First-principles data

NaMoF6 (space group Fm-3m), (001)-oriented surface, 12.5 Å thin film
functional: DFT (PBEsol)
work function: 5.47 eV

Mg4PdAu2 (space group R-3m), (0001)-oriented surface, 7.3 Å thin film
functional: DFT-LDA
work function: 3.63 eV

W4Mo5 (space group I4/mmm), (110)-oriented surface, 6.7 Å thin film
functional: r2SCAN+SOC
work function: 4.78 eV

PtAg2 (space group P-3m1), (10-11)-oriented surface, 9.2 Å thin film
functional: DFT-LDA
work function: 4.95 eV

RuCuZn2 (space group Fm-3m), (110)-oriented surface, 6.2 Å thin film
functional: rev-vdW-DF2
work function: 4.97 eV

TaPt2 (space group I4/mmm), (001)-oriented surface, 4.2 Å thin film
functional: r2SCAN+SOC
work function: 5.39 eV

Mg5Zn (space group P4/mmm), (110)-oriented surface, 8.9 Å thin film
functional: hybrid DFT (HSE06)
work function: 3.76 eV

Fr2NbBr6 (space group Fm-3m), (110)-oriented surface, 11.4 Å thin film
functional: DFT (PBEsol)
work function: 4.25 eV

Y3PtIn3Sn2 (space group P-62m), (10-10)-oriented surface, 13.0 Å thin film
functional: hybrid DFT (HSE06)
work function: 3.56 eV

V2WRh (space group P4/mmm), (110)-oriented surface, 4.3 Å thin film
functional: r2SCAN+SOC
work function: 4.52 eV

MgAg2Cu (space group Fm-3m), (110)-oriented surface, 6.7 Å thin film
functional: hybrid DFT (HSE06)
remark: doubtful: the k-mesh, or the interpolation on it, may be too coarse
work function: 4.12 eV

HfPo (space group P63/mmc), (11-20)-oriented surface, 7.4 Å thin film
functional: hybrid DFT (HSE06)
work function: 3.61 eV

BaPdSi3 (space group I4mm), (100)-oriented surface, 4.4 Å thin film
functional: hybrid DFT (HSE06)
work function: 3.42 eV

RuNi3Al4 (space group P4/mmm), (110) surface, 4.2 Å film
functional: r2SCAN+rVV10
work function: 4.89 eV

NbFeIrAl (space group F-43m), (110)-oriented surface, 6.4 Å thin film
functional: r2SCAN+rVV10
work function: 4.65 eV

dihafnium silicide (Hf2Si), (100)-oriented film, ~10 Å thick, outermost Hf replaced by Zr
functional: vdW-DF-cx
work function: 2.24 eV

Ta2Mo5 (space group I4/mmm), (001)-oriented surface, 11.1 Å thin film
functional: DFT (r2SCAN)
work function: 3.87 eV

V2Sn (space group I4/mmm), (100)-oriented surface, 8.1 Å thin film
functional: DFT-LDA
work function: 4.05 eV

YTi2Co2 (space group I4/mmm), (100)-oriented surface, 12.3 Å thin film
functional: DFT (PBEsol)
work function: 3.81 eV

La2PdGa (space group P4/mmm), (110)-oriented surface, 12.9 Å thin film
functional: DFT-LDA
work function: 3.04 eV

CrB-type manganese monoboride, (001)-oriented surface, 17.6 Å thin film
functional: HSEsol
work function: 4.47 eV

Hf3S2SeTe3 (space group P31m), two-dimensional structure, 3-layer stack
functional: rVV10
remark: doubtful
work function: 4.79 eV

ordered Zr0.8Ti0.2N (space group I4/m), (110)-oriented surface, 15.1 Å thin film
functional: DFT (PBEsol)
work function: 2.40 eV

Y3Te2Se (space group I4/mmm), (110)-oriented surface, 8.9 Å thin film
functional: DFT (PBEsol)
work function: 2.77 eV